Simulation summary

Crystal & Symmetry & Case & Theory & d$_{min}$(I-Co) [angstrom] & d$_{min}$(I-Si) [angstrom] & Distance from I to the nearest ideal Si lattice site (vacant) [angstrom] \\
\hline
CoSi & #198 & I interstitial ($\mathrm{I_{i}}$), most stable site, I takes a site of Si and pushes that atom out, I next to 6 Co and 7 Si, one Si atom moved from its own site to a site of Co, host Co displaced off the lattice sites & r²SCAN & 2.41 & 2.77 & 0.08 \\